Simulation summary

Crystal  Case  Theory  Remark  Result
glassy Hf2Si2O5N2  reaction Si-O + HCl → Si-Cl + H-O of one molecule with one Si-O bond, at one 1.58 Å bond of the attacked SiO4 unit, selected for low transition-state energy, the leaving O bridging 1 Si and 1 Hf at an angle of 139°  PBE0-D3(BJ) on r2SCAN+rVV10 geometries  the same calculation in r2SCAN+rVV10 missed its lab check on reaction energies; a learned potential made the glass; other bonds change too; the search is unsure in glasses with a metal; the molecule splits at another bond first; the attacked bond doesn't fully break  reaction energy (from the free gas and the empty glass, negative if favourable) 0.42 eV
otherwise clean (110)-oriented InP surface  reaction CH3* + H* → CH4(g) (recombinative desorption) at two top atoms that face each other across a trough (In-CH3 and P-H), slab model with a 1.47 nm² lateral cell  ωB97M-V//r2SCAN+rVV10  not checked against measurements  reaction energy (to the separated products) -0.44 eV; reaction energy (to the adsorbed products, before desorption) -0.68 eV; desorption energy of the gaseous product 0.24 eV
HCOOH* dissociation to CHOH* + O* on C2H5/Ru(10-15) with 5.9 C2H5 species/nm²  slab area 1.35 × 10⁻¹⁴ cm² per cell  optB88-vdW//rev-vdW-DF2  not checked against measurements; the layer rearranges into a higher form than its reference, and a lower one may exist; the layer rearranges into a lower form than its reference; the layer has a lower arrangement that the search missed; the search may have missed a lower arrangement of the layer  reaction energy (each species adsorbed separately) -0.62 eV
unpassivated GaSb(110) surface  etch step (*Cl)(*SbCl)GaCl2 → the surface without it + GaCl3(g) (GaCl3 leaving; once the site has reacted with 3 Cl2), periodic surface cell, 1.58 nm² in area  r2SCAN+rVV10  not checked against measurements; it's only for a move to another site; other bonds change too  reaction energy (to the adsorbed products, before desorption) -1.18 eV